Calculated properties

- the gas-phase reaction Re(CF3)(CO)5 → Re(CO)5 + CF3: PBE0-D3(BJ) d(Re-C) to the leaving ligand in the reactant 2.220 Å, Wiberg-Mayer bond order to the leaving group (total) 0.52, relaxed force constant of the breaking bond 181 N/m, net Bader charge on the leaving group in the reactant -0.54 e, electronic dissociation energy to unrelaxed fragments 312 kJ mol⁻¹
- RP Sr5Ti4O13, (001) film at +3% biaxial strain, space group Cmc21, the ideal Ruddlesden-Popper cell's axes a ≤ b: r2SCAN+rVV10 (remark: not checked against measurements) avg. Ti polar shift ∥ a 0.125 Å, mean polar off-centring of titanium along the b axis 0.125 Å, polar displacement parallel to c averaged over titanium sites 0.000 Å
- reaction Ir(CH2CHCCH2)(Cp)* → Ir(Cp)* + CH2CHCCH2* on Ir(211): harmonic transition-state theory on rev-vdW-DF2 (remark: this method missed its lab check on barriers) log10 of the forward rate constant in s⁻¹ at 200 °C 9.6, log10 of the forward rate constant in s⁻¹ at 300 °C 10.3, log10 of the forward rate constant in s⁻¹ at 400 °C 10.9, log10 of the reverse rate constant in s⁻¹ at 300 °C, per site at unit coverages 6.8
- gaseous Sc(SiH3)3⁺, doublet, rearranged, cation of: tris(silyl)scandium: ωB97X-D3(BJ) Sc Hirshfeld charge 0.70 e, Hirshfeld N_α − N_β for the Sc atom 0.83
- near-interface H interstitial in Si4O5N2/Si(001), 5.5 Å into the Si from interface 1, bonded to 2 Si at charge +1, bonded to 1 Si at charge -1: HISS (remark: one site in one model; its depth differs with its charge; the same calculation in HSE06 missed its lab check) (+1/-1) charge transition level above the Si VBM 1.11 eV
- the gas-phase dissociative ionization e⁻ + In(CH2SiMe3)Cl2 → In(CH2SiMe3)Cl + Cl⁺ + 2 e⁻: PBE0-D3(BJ)//ωB97X-D3(BJ) (remark: not checked against measurements) 0 K thermochemical threshold energy 16.82 eV
- SiO2/Si3N4 interface model 2, N atom (bonded to 3 Si at 1.62 to 1.75 Å; 1.6 Å from the defect's centre; 6.2 Å into the amorphous Si3N4 from the interface) at a Si dangling bond (backed by three N) (charge +1; 6.4 Å into the amorphous Si3N4 from the interface) in a stack: PBEsol ΔSCF on HSE06 geometries (remark: atoms' shifts narrowly missed their lab check; one small model of the interface) N 1s CLS vs. the same atom with the defect absent 1.12 eV, initial-state N 1s binding energy shift relative to the same atom in the defect-free structure 1.14 eV, ΔE_B^final(N 1s), screening term only, vs. the same atom without the defect -0.02 eV
- Si(100)-(2×1), with one OH and one H on each dimer, and every OH on the same side of the row, F atom (bonded to Hf; one of 4 alike) of intact adsorbed HfF4, coverage 0.85 per nm²: PBEsol ΔSCF on r2SCAN+rVV10 geometries (remark: its lab check passed, but had no case like this) F 1s binding energy (referenced to the vacuum level of the adsorbate-free surface, calibrated to one measured line) 689.41 eV